formula; space group; system; theory; result
Nb₂V₃Mo₂; R3̄m; (0001) facet, 12.5-Å-thick slab; DFT-PBEsol; work function 3.9 eV
ScZnVO₄; Imma; neutral Sc on the vanadium site, supercell of 28 atoms; DFT-PBEsol; "density of states within about 0.4 eV of the Fermi level 0.295 states/eV per atom; spin polarisation near the Fermi level 95.24 %; net spin moment of the cell 5.999 μB; largest spin moment on one atom 1.519 μB"